Simulation summary

Crystal & System & Functional & Remark & Result \\
\hline
amorphous HfO₂ with 6.7 OH/nm² & reaction O-H* + Hf(NMe2)4 → O-Hf(NMe2)3* + HNMe2 (Hf(NMe2)4 = tetrakis(dimethylamido)hafnium) at a full inhibitor layer of isopropanol (bound by iPrOH + OH* → C3H7O* + H2O; 5.0 per nm²), less one molecule per cell,, A = 1.19 nm² per cell & HSE06-D3(BJ)//r2SCAN+rVV10 & not checked against measurements; one patch of a glass that a learned potential made & energy of the transition state with respect to the separated reactants 1.88 eV; transition-state energy relative to the adsorbed state 2.63 eV; shift of the transition-state energy by the inhibitor, inhibited less uninhibited surface, each at its best site 3.93 eV; final-state energy with products adsorbed, relative to reactants at infinite separation 1.16 eV; ΔE_rxn (separated reactants → separated products) 0.91 eV \\
bare (110) face of tungsten & reaction [C4H9S]* + SiH2(NEt2)2 → NEt2* + [C4H9S]SiH2(NEt2) (SiH2(NEt2)2 = bis(diethylamino)silane) at a full inhibitor layer of butanethiol (bound by BuSH → C4H9S* + ½ H2; 6.1 per nm²), less one molecule per cell,, A = 1.48 nm² per cell & optB88-vdW//r2SCAN+rVV10 & not checked against measurements; from a constrained structure, not a true saddle; the reference layer relaxed to a lower form & energy of the transition state with respect to the separated reactants 3.77 eV; transition-state energy relative to the adsorbed state 4.63 eV \\